## a-InGaZnO4 at a low density of 5.24 g/cm³, O atom (bonded to 2 Ga; 2.74 Å from the defect) at an O vacancy (charge +2; the missing O was bonded to 1 In, 1 Ga and 1 Zn; nearest metals In at 2.2 Å, Zn at 2.7 Å, Ga at 2.8 Å, Zn at 3.0 Å and Zn at 3.2 Å)
HSE06 on r2SCAN geometries results
remark: such values missed their lab check; a learned potential made the glass
¹⁷O quadrupole coupling C_Q (eQV_zz/h): 4.74 MHz

## a-GaZnO (Ga:Zn = 2:1), O atom (neighbours Ga at 1.85 Å (which has 4 O), Ga at 1.92 Å (4 O), Ga at 1.96 Å (5 O); 2.21 Å from the defect) at an O vacancy (charge +2; the missing O was bonded to 3 Ga; nearest metals Ga at 2.0 Å, Ga at 2.2 Å, Ga at 2.4 Å, Zn at 3.1 Å and Ga at 3.1 Å)
HSE06 on r2SCAN geometries results
remark: such values missed their lab check; a learned potential made the glass
¹⁷O quadrupole coupling C_Q (eQV_zz/h): 6.13 MHz
electric field gradient asymmetry parameter: 0.18

## amorphous indium gallium zinc oxide with an atomic ratio of In:Ga:Zn = 2:1:2, O atom (bonded to 1 In, 1 Ga and 1 Zn; 2.21 Å from the defect) at an O vacancy holding one H (charge +1; as H on metal; the missing O was bonded to 2 Ga and 1 Zn; nearest metals Ga at 1.8 Å, Zn at 2.1 Å, Ga at 2.3 Å, Zn at 2.9 Å and In at 3.2 Å)
DFT-r2SCAN results
remark: such values missed their lab check; a learned potential made the glass
¹⁷O quadrupole coupling C_Q (eQV_zz/h): 4.67 MHz
electric field gradient asymmetry parameter: 0.86

## amorphous In-Ga oxide (In:Ga = 3:1), O atom (bonded to 2 In and 1 Ga at 1.82 to 2.34 Å), defect-free, quenched sample 4
LAK on r2SCAN geometries results
remark: such values missed their lab check; a learned potential made the glass
¹⁷O quadrupole coupling C_Q (eQV_zz/h): 4.24 MHz

## amorphous indium gallium zinc oxide with an atomic ratio of In:Ga:Zn = 3:1:2, O atom (bonded to 2 In and 1 Zn; 2.41 Å from the defect) at interstitial H (charge -1; as a hydroxyl; nearest metals In at 2.6 Å, In at 2.6 Å, Ga at 2.7 Å, Zn at 2.8 Å and In at 3.1 Å)
HSE06 on r2SCAN geometries results
remark: such values missed their lab check; a learned potential made the glass; it may ionize in a larger cell; metals trap two of the electrons, and in HSE06 such forms are almost never as stable as charge +1
¹⁷O quadrupole coupling C_Q (eQV_zz/h): 3.14 MHz

## amorphous indium gallium zinc oxide with an atomic ratio of In:Ga:Zn = 5:1:6, O atom (bonded to 2 In and 2 Zn; 3.80 Å from the defect) at an O vacancy holding two H (charge 0; as two H on metals; the missing O was bonded to 1 In and 3 Zn; nearest metals Zn at 1.9 Å, Zn at 1.9 Å, In at 2.1 Å, Zn at 2.2 Å and In at 3.6 Å)
LAK on r2SCAN geometries results
remark: such values missed their lab check; a learned potential made the glass
¹⁷O quadrupole coupling C_Q (eQV_zz/h): -3.09 MHz

## amorphous indium gallium zinc oxide with an atomic ratio of In:Ga:Zn = 4:2:3, O atom (bonded to 2 In and 1 Zn at 1.89 to 2.05 Å) (the higher in coupling of 2 such), defect-free, quenched sample 3
HSE06 on r2SCAN geometries results
remark: such values missed their lab check; a learned potential made the glass
¹⁷O quadrupole coupling C_Q (eQV_zz/h): 5.90 MHz

## a-GaZnO (Ga:Zn = 1:2), O atom (bonded to 1 Ga and 2 Zn at 1.81 to 1.94 Å) (the lower in coupling of 2 such), defect-free, quenched sample 1
r2SCAN with semicore states results
remark: such values missed their lab check; a learned potential made the glass; the sign means little, as η is near 1
¹⁷O quadrupole coupling C_Q (eQV_zz/h): 4.23 MHz